Computed values

AsIn3P2 (I-4m2, tetragonal) by hybrid DFT (HSE06) -> total energy with respect to the P-4m2 configuration with 44% unlike-atom pairs 0.005 meV atom⁻¹